Calculated properties

* CoW5 (Cmmm, #65), under uniaxial strain of -0.75% in the [100] direction: EAM (force field) energy relative to the unstrained cell 0.934 meV/atom, uniaxial stress, positive in tension -2.592 GPa
* C22H24S2 (P-1, #2), P = 1.5 GPa: rVV10 electron effective mass 4.57 m_e
* ordered Mg0.8Zn0.2Se (R-3m, #166): SevenNet-l3i5 (machine-learned potential) bulk modulus 66 GPa
* PdCoSi (P63/mmc, #194): r²SCAN lattice constant a 3.964 Å, lattice constant c 5.380 Å, density 8.776 g/cm³, mean distance to the nearest neighbour 2.411 Å